Simulation summary

| Formula | Functional | Shortest distance to an Ag atom at the most stable adsorption site [Å] | Adsorption height at the most stable site, measured from the clean surface's topmost atom [Å] | Bader partial charge at the energetically preferred site [e] | Absolute Hirshfeld spin moment of the adatom at its most stable site [μ_B] | ΔE(hcp − fcc) [eV] |
|---|---|---|---|---|---|---|
| single rhenium atom on the (111) face of silver | r2SCAN+rVV10 | 2.71 | 2.07 | 0.22 | 4.44 | 0.016 |